formula & space group & system & method & remark & formation energy E$_f$ [eV] \\
\hline
Fe$_3$Co$_2$Ni & P4/mmm & neutral missing Ni atom, pure-element reservoirs, 24-atom supercell & r2SCAN & doubtful: it includes the strain energy of another functional's geometry & 1.0 \\